Relaxed structures from a DFT study of the P vacancy at the P core of the perfect 60° dislocation in InP (F-43m)

They can include metastable forms and reference structures, such as a clean host or a free molecule. Learned potentials proposed many of the starting structures, and made any amorphous part.

The defect in the dipole's cell (In288P287, charge -3), relaxed in r2SCAN:
575
Lattice="19.6787 -20.5315 -0.9592 23.5939 20.5315 0.4259 0 0 16.707" pbc="T T T"
P 25.727 -0.478 -0.327
P 16.719 -3.895 0.044
P 23.937 -3.852 -0.039
In 19.054 -2.981 -0.044
In 26.352 -2.985 -0.032
P 21.711 -7.261 0.134
In 24.118 -6.41 0.105
P 31.584 -3.555 0.096
P 21.511 -17.533 0.197
In 23.969 -16.664 0.19
P 24.133 -14.093 0.219
In 26.58 -13.261 0.232
P 26.642 -10.673 0.199
In 21.772 -9.821 0.203
In 29.08 -9.805 0.23
P 29.094 -7.193 0.153
In 16.904 -6.43 0.208
In 31.519 -6.201 0.203
P 11.394 -0.657 0.206
In 16.779 -16.694 0.264
P 16.938 -14.136 0.331
In 19.331 -13.249 0.257
P 19.373 -10.692 0.259
In 14.614 -9.853 0.391
P 14.548 -7.325 0.398
In 12.046 -3.106 0.411
In 34.215 -2.825 0.398
P 12.233 -10.708 0.537
In 9.824 -6.588 0.635
P 42.163 -0.476 0.557
In 37.437 0.409 0.607
P 34.966 -0.363 0.732
P 7.411 -7.321 0.753
P 9.776 -4.108 0.796
P 37.983 2.938 0.771
In 5.338 -2.937 0.909
In 35.837 7.301 0.894
In 33.402 4.041 0.977
P 33.427 6.562 1.015
P 5.906 -0.434 1.067
In 1.33 0.463 1.084
In 31.486 0.715 1.09
In 31.013 10.696 1.104
In 8.4 0.327 1.188
P 9.149 2.854 1.175
P 31.029 3.251 1.182
In 28.645 7.38 1.202
P 28.608 9.904 1.215
P 11.762 6.166 1.292
P 26.304 6.42 1.319
P 14.198 9.789 1.273
P 21.478 9.801 1.349
In 16.633 10.649 1.334
In 23.879 10.687 1.315
P 16.723 13.233 1.324
P 23.946 13.245 1.341
In 26.34 14.154 1.295
In 11.74 3.462 1.352
In 26.461 3.867 1.381
P 19.1 6.367 1.401
In 14.162 7.16 1.352
In 21.507 7.236 1.388
In 19.166 14.084 1.361
P 19.402 16.645 1.416
P 26.526 16.702 1.376
In 21.857 17.541 1.422
P 16.826 2.923 1.485
P 24.106 2.961 1.494
In 19.237 3.799 1.508
P 14.842 -0.554 1.629
P 22.156 -0.468 1.75
In 17.201 0.369 1.709
In 24.519 0.424 1.734
P 29.288 -0.384 1.752
In 22.665 -2.993 2.023
P 20.281 -3.854 2.066
P 27.686 -3.801 2.086
In 15.482 -3.017 2.093
In 30.117 -2.819 2.104
P 25.375 -7.246 2.204
In 20.483 -6.404 2.215
In 27.799 -6.371 2.222
P 17.93 -17.571 2.338
In 20.345 -16.664 2.292
P 20.517 -14.104 2.339
In 22.934 -13.235 2.308
P 22.988 -10.669 2.292
P 30.276 -10.74 2.33
In 25.411 -9.818 2.279
P 18.106 -7.284 2.299
P 32.73 -7.169 2.308
In 15.775 -13.257 2.428
In 18.177 -9.831 2.351
In 35.202 -6.389 2.444
P 15.797 -10.713 2.465
In 13.352 -6.469 2.497
P 13.203 -3.96 2.487
P 35.401 -3.821 2.475
In 37.91 -2.994 2.549
In 11.04 -9.882 2.641
P 38.619 -0.501 2.65
In 41.042 0.425 2.648
P 11.006 -7.373 2.711
In 6.308 -6.4 2.859
In 8.788 -2.976 2.878
In 33.701 0.616 2.911
In 36.872 3.869 2.866
P 6.416 -3.87 2.967
P 34.49 3.087 3.028
P 36.987 6.414 2.959
P 9.708 -0.633 3.084
In 32.239 7.387 3.114
P 2.439 -0.427 3.18
In 4.91 0.461 3.214
P 5.47 2.994 3.239
P 32.215 9.906 3.178
In 7.991 3.786 3.269
In 29.906 4.096 3.262
P 8.096 6.377 3.286
P 29.838 6.612 3.284
In 10.566 7.163 3.34
In 13.001 10.739 3.339
In 27.452 10.75 3.323
P 15.405 6.253 3.448
In 25.119 7.283 3.411
P 17.841 9.762 3.426
P 25.074 9.838 3.396
In 20.262 10.642 3.436
P 20.354 13.212 3.448
P 27.499 13.289 3.369
In 22.771 14.105 3.438
P 13.029 2.545 3.485
P 27.637 3.023 3.486
In 15.446 3.617 3.546
P 22.736 6.396 3.477
In 17.826 7.172 3.477
P 23.004 16.663 3.506
In 25.425 17.591 3.482
P 20.518 2.962 3.606
In 22.901 3.838 3.57
P 18.558 -0.459 3.812
In 13.381 -0.166 3.759
In 20.927 0.418 3.808
In 28.069 0.498 3.774
P 25.737 -0.459 3.857
P 23.941 -3.844 4.134
In 19.04 -2.981 4.134
In 26.353 -2.968 4.133
P 16.696 -3.873 4.226
P 31.6 -3.549 4.246
P 21.712 -7.257 4.309
P 29.099 -7.188 4.323
In 24.119 -6.403 4.279
P 21.508 -17.531 4.377
In 16.78 -16.688 4.432
In 23.967 -16.658 4.368
P 24.133 -14.089 4.397
In 26.582 -13.256 4.408
In 19.331 -13.245 4.431
P 19.374 -10.688 4.434
P 26.643 -10.668 4.375
In 21.773 -9.816 4.378
In 29.081 -9.801 4.401
In 16.902 -6.405 4.382
In 31.526 -6.195 4.367
P 16.939 -14.132 4.505
In 12.172 -2.694 4.515
In 14.62 -9.842 4.563
P 14.552 -7.316 4.567
In 34.249 -2.859 4.558
P 12.243 -10.702 4.704
P 42.145 -0.466 4.746
In 37.511 0.416 4.734
In 9.89 -6.427 4.803
P 35.094 -0.418 4.79
P 7.48 -7.243 4.928
P 9.937 -3.909 4.91
P 37.985 2.95 4.935
In 5.378 -2.921 5.07
In 8.672 0.31 5.141
In 33.429 4.086 5.117
In 35.847 7.31 5.059
P 33.432 6.596 5.185
P 6.095 -0.445 5.276
In 1.316 0.465 5.271
In 31.588 0.763 5.333
P 31.066 3.254 5.31
In 31.048 10.759 5.282
P 9.196 2.871 5.365
P 11.768 6.229 5.449
In 28.67 7.403 5.393
P 14.204 9.804 5.441
P 28.644 9.934 5.402
In 11.767 3.578 5.479
P 26.32 6.449 5.501
In 14.182 7.182 5.507
P 21.486 9.812 5.524
In 16.639 10.66 5.505
In 23.886 10.695 5.488
P 16.723 13.244 5.498
P 23.957 13.253 5.516
In 19.167 14.089 5.537
In 26.352 14.164 5.466
In 26.458 3.896 5.556
P 19.112 6.388 5.574
In 21.518 7.25 5.559
P 19.401 16.65 5.597
P 26.559 16.711 5.553
In 21.855 17.547 5.601
P 16.864 2.943 5.656
P 24.113 2.971 5.675
In 19.266 3.826 5.67
P 15.059 -0.543 5.82
P 29.389 -0.376 5.845
P 22.175 -0.455 5.939
In 17.365 0.414 5.902
In 24.542 0.433 5.922
P 20.29 -3.849 6.237
In 22.673 -2.983 6.197
P 27.697 -3.788 6.253
In 15.52 -3.016 6.341
In 30.137 -2.839 6.257
P 25.382 -7.237 6.377
In 20.487 -6.399 6.391
In 27.807 -6.363 6.392
P 17.923 -17.569 6.512
In 20.34 -16.66 6.468
P 20.516 -14.1 6.514
In 22.934 -13.23 6.484
P 22.991 -10.663 6.467
P 30.278 -10.731 6.504
In 18.181 -9.823 6.525
In 25.414 -9.811 6.455
P 18.109 -7.276 6.47
P 32.731 -7.164 6.479
In 15.784 -13.244 6.603
P 15.801 -10.702 6.64
In 35.204 -6.387 6.624
P 13.202 -3.917 6.59
In 13.364 -6.431 6.655
P 35.397 -3.815 6.667
In 37.906 -2.986 6.726
In 11.044 -9.871 6.797
P 38.58 -0.484 6.846
In 41.019 0.428 6.841
P 11.017 -7.357 6.861
In 33.917 0.617 6.861
In 6.306 -6.412 7.032
In 8.819 -3.12 7.046
In 36.893 3.895 7.034
P 6.413 -3.879 7.142
P 36.995 6.433 7.13
P 34.513 3.112 7.173
P 2.477 -0.425 7.338
In 32.248 7.387 7.292
P 9.588 -0.679 7.381
In 4.959 0.459 7.355
P 5.476 2.998 7.414
In 7.989 3.786 7.436
In 29.932 4.03 7.421
P 32.219 9.907 7.353
P 8.1 6.378 7.46
P 29.863 6.558 7.457
In 10.566 7.176 7.521
In 13.005 10.744 7.512
In 27.453 10.751 7.499
P 27.497 13.289 7.544
P 13.147 2.842 7.604
P 15.452 6.367 7.622
In 25.119 7.289 7.591
P 17.862 9.806 7.601
P 25.074 9.843 7.573
In 20.282 10.666 7.612
P 20.367 13.231 7.623
In 22.783 14.116 7.611
In 25.44 17.598 7.649
In 13.647 0.27 7.74
P 27.644 3.024 7.655
In 15.562 3.779 7.707
In 22.905 3.847 7.748
P 22.736 6.404 7.654
In 17.874 7.231 7.654
P 23.017 16.672 7.678
P 20.524 2.97 7.781
In 28.175 0.522 7.902
P 18.605 -0.458 8.028
P 25.829 -0.443 8.023
In 20.964 0.431 8.01
P 23.953 -3.834 8.309
In 19.077 -2.981 8.319
In 26.369 -2.967 8.307
P 16.739 -3.893 8.427
P 31.582 -3.559 8.428
P 21.512 -17.527 8.548
In 23.97 -16.656 8.541
P 21.72 -7.25 8.485
P 29.097 -7.187 8.499
In 24.127 -6.395 8.453
In 31.524 -6.207 8.543
In 16.779 -16.685 8.607
P 24.135 -14.087 8.571
In 26.584 -13.256 8.582
In 19.332 -13.241 8.607
P 19.377 -10.683 8.609
P 26.644 -10.668 8.55
In 21.776 -9.811 8.553
In 29.082 -9.799 8.579
In 16.913 -6.429 8.568
P 11.46 -0.654 8.569
P 16.938 -14.129 8.681
In 14.613 -9.838 8.734
P 14.548 -7.306 8.733
In 12.098 -3.113 8.74
In 34.208 -2.867 8.739
P 12.234 -10.699 8.87
P 42.172 -0.47 8.906
In 37.43 0.434 8.915
In 9.83 -6.592 8.977
P 34.952 -0.38 8.962
P 7.415 -7.318 9.107
P 9.813 -4.105 9.116
P 37.975 2.956 9.112
In 5.38 -2.925 9.25
In 35.843 7.309 9.231
In 33.447 4.044 9.291
In 1.344 0.466 9.426
P 33.433 6.563 9.358
P 6.073 -0.44 9.457
In 8.613 0.401 9.45
P 9.222 2.918 9.54
P 31.08 3.211 9.517
In 31.018 10.697 9.46
P 11.775 6.257 9.63
In 28.667 7.354 9.556
P 14.208 9.826 9.621
P 28.619 9.884 9.573
In 26.352 14.168 9.642
In 11.806 3.61 9.662
In 26.466 3.876 9.746
P 26.313 6.426 9.675
In 14.189 7.211 9.692
In 21.521 7.254 9.739
P 21.487 9.816 9.702
In 16.646 10.67 9.684
In 23.887 10.698 9.666
P 16.73 13.25 9.674
P 23.957 13.256 9.693
In 19.174 14.095 9.712
P 26.559 16.715 9.726
P 16.866 2.956 9.832
P 24.117 2.963 9.848
P 19.117 6.391 9.753
P 19.407 16.655 9.768
In 21.863 17.547 9.772
P 14.957 -0.549 9.927
In 19.273 3.824 9.851
In 17.295 0.409 10.048
P 22.213 -0.455 10.12
P 29.336 -0.413 10.076
In 24.583 0.431 10.082
P 20.307 -3.851 10.425
P 27.696 -3.797 10.436
In 22.689 -2.986 10.379
In 31.445 0.858 10.382
In 15.511 -3.021 10.486
In 30.143 -2.879 10.467
In 20.34 -16.657 10.638
P 22.991 -10.661 10.643
In 25.415 -9.811 10.631
P 25.381 -7.238 10.555
In 20.496 -6.402 10.571
In 27.808 -6.373 10.574
P 17.924 -17.566 10.684
P 20.517 -14.098 10.688
In 22.934 -13.227 10.658
P 30.278 -10.724 10.685
In 18.185 -9.829 10.705
P 18.118 -7.283 10.655
P 32.73 -7.16 10.66
In 15.789 -13.239 10.78
P 15.801 -10.698 10.811
In 13.365 -6.485 10.846
In 35.205 -6.388 10.797
P 13.222 -3.966 10.842
P 35.398 -3.815 10.829
In 37.91 -2.99 10.899
In 11.044 -9.905 10.984
P 11.012 -7.395 11.05
P 38.587 -0.486 10.976
In 41.025 0.432 10.981
In 6.29 -6.431 11.215
In 8.787 -3.161 11.237
In 34.067 0.661 11.158
In 36.924 3.914 11.223
P 6.382 -3.896 11.329
P 36.997 6.448 11.309
P 34.538 3.156 11.379
P 2.46 -0.421 11.518
In 4.937 0.463 11.539
In 32.253 7.364 11.47
P 32.215 9.882 11.53
P 9.534 -0.717 11.591
P 5.478 2.999 11.587
In 7.993 3.797 11.626
In 29.938 4.04 11.641
P 8.102 6.385 11.638
P 29.86 6.557 11.64
In 10.569 7.186 11.706
P 25.067 9.831 11.748
In 27.443 10.738 11.666
In 13.005 10.75 11.695
P 27.482 13.276 11.719
P 13.142 2.842 11.785
P 27.651 3.006 11.841
P 15.45 6.369 11.799
P 22.734 6.394 11.829
In 17.873 7.232 11.832
In 25.116 7.277 11.767
P 17.861 9.808 11.781
In 20.281 10.667 11.79
P 20.364 13.233 11.801
In 22.781 14.117 11.788
In 25.436 17.599 11.824
In 13.575 0.262 11.879
In 15.558 3.779 11.888
In 22.904 3.837 11.923
P 23.014 16.673 11.854
P 20.52 2.965 11.96
P 18.565 -0.458 12.172
P 25.785 -0.465 12.218
In 20.937 0.423 12.162
In 28.118 0.492 12.154
P 23.951 -3.844 12.493
In 19.063 -2.979 12.488
In 26.366 -2.983 12.496
In 24.125 -6.404 12.635
P 16.723 -3.889 12.588
P 31.588 -3.566 12.625
P 21.503 -17.529 12.721
In 23.962 -16.649 12.711
P 24.131 -14.082 12.745
P 26.643 -10.666 12.728
In 21.776 -9.817 12.733
P 21.719 -7.257 12.666
P 29.096 -7.193 12.683
In 16.908 -6.428 12.74
In 31.524 -6.216 12.732
In 16.793 -16.684 12.789
In 26.581 -13.252 12.76
In 19.336 -13.246 12.786
P 19.378 -10.69 12.789
In 29.084 -9.807 12.766
P 11.407 -0.643 12.769
P 16.942 -14.128 12.858
In 14.616 -9.86 12.917
P 14.553 -7.331 12.921
In 34.226 -2.903 12.921
In 12.06 -3.096 12.955
P 12.234 -10.717 13.059
P 35.118 -0.459 13.145
P 42.122 -0.461 13.08
In 37.552 0.424 13.098
In 9.825 -6.608 13.161
P 7.409 -7.329 13.285
P 9.793 -4.12 13.307
P 37.994 2.96 13.297
In 5.358 -2.927 13.437
In 35.838 7.292 13.42
In 33.407 4.036 13.501
P 33.425 6.554 13.545
P 6.044 -0.443 13.636
In 1.293 0.47 13.591
In 31.014 10.685 13.636
In 8.593 0.375 13.677
P 9.212 2.9 13.719
P 31.064 3.15 13.724
In 28.649 7.367 13.729
P 28.609 9.892 13.744
P 11.772 6.247 13.81
P 14.205 9.823 13.801
In 23.881 10.691 13.842
In 26.342 14.159 13.819
In 11.793 3.596 13.852
In 26.462 3.862 13.932
P 19.111 6.383 13.929
P 26.305 6.415 13.851
In 14.185 7.205 13.873
In 21.516 7.244 13.915
P 21.482 9.808 13.877
In 16.642 10.672 13.864
P 23.949 13.249 13.869
P 16.722 13.256 13.856
In 19.168 14.095 13.891
P 19.398 16.657 13.946
P 26.542 16.707 13.902
In 21.854 17.549 13.947
P 16.852 2.948 14.011
P 24.105 2.96 14.027
In 19.26 3.816 14.029
P 14.935 -0.554 14.076
In 17.275 0.397 14.217
P 22.155 -0.465 14.29
P 29.332 -0.413 14.285
In 24.522 0.425 14.261
P 20.291 -3.853 14.595
P 27.689 -3.805 14.62
In 22.674 -2.99 14.555
In 31.51 0.76 14.606
P 25.377 -7.247 14.735
In 20.488 -6.405 14.747
In 15.503 -3.016 14.655
In 30.132 -2.87 14.657
In 20.343 -16.666 14.822
In 22.933 -13.236 14.84
P 22.989 -10.669 14.823
In 25.412 -9.819 14.812
P 18.112 -7.285 14.828
P 32.727 -7.168 14.848
In 27.802 -6.378 14.755
P 17.925 -17.571 14.871
P 20.516 -14.106 14.869
P 30.278 -10.747 14.869
In 18.182 -9.832 14.881
In 15.789 -13.246 14.961
P 15.801 -10.706 14.996
In 13.362 -6.493 15.024
In 35.199 -6.387 14.988
P 13.222 -3.977 15.015
P 35.391 -3.812 15.034
In 37.906 -2.988 15.082
In 11.042 -9.905 15.167
P 11.01 -7.397 15.234
P 38.58 -0.487 15.216
In 41.021 0.427 15.195
In 34.156 0.627 15.262
In 6.284 -6.432 15.391
In 8.773 -3.16 15.432
In 36.916 3.904 15.41
P 6.367 -3.9 15.508
P 36.998 6.44 15.494
P 34.533 3.14 15.561
P 2.408 -0.424 15.674
In 4.858 0.481 15.676
In 32.243 7.368 15.651
P 32.214 9.886 15.708
P 9.481 -0.715 15.824
P 5.462 3.002 15.754
In 7.979 3.796 15.8
In 29.926 4.077 15.799
P 8.096 6.383 15.811
P 29.842 6.589 15.807
In 27.435 10.739 15.844
In 10.572 7.153 15.901
In 25.109 7.273 15.942
P 25.06 9.827 15.925
In 13.002 10.737 15.88
P 27.475 13.276 15.896
P 13.125 2.815 15.972
P 27.653 2.992 16.015
P 15.441 6.354 15.979
P 22.725 6.388 16.008
In 17.863 7.219 16.009
P 17.856 9.797 15.956
In 20.276 10.658 15.967
P 20.359 13.224 15.976
In 22.776 14.11 15.965
P 23.001 16.667 16.028
In 25.421 17.59 16
In 13.576 0.233 16.063
P 20.502 2.959 16.141
In 15.536 3.763 16.07
In 22.888 3.829 16.104
In 20.896 0.414 16.346
In 28.061 0.456 16.336
P 18.518 -0.464 16.362
